Compound, Case, Method, Remark, "Ru 3d5/2 binding energy (referenced to the Fermi level, calibrated to one measured line) [eV]", XPS chemical shift of Ru 3d5/2 from the substrate component [eV], Ru 3d5/2 BE shift from the substrate line (initial-state part only) [eV], Final-state (screening) contribution to the Ru 3d5/2 binding energy shift from the substrate line [eV]
pristine ruthenium (0001) substrate, "surface Ru atom (bonded to 9 Ru, and to F of the adsorbate; level with the adsorbate-free surface's top heavy atom; one of 2 alike) beside intact adsorbed SF4, coverage 0.99 × 10¹⁴ cm⁻²", r2SCAN ΔSCF on r2SCAN+rVV10 geometries, "its lab check passed, but had no case like this; at best metastable, as a reacted form is lower", 279.79, -0.20, -0.14, -0.06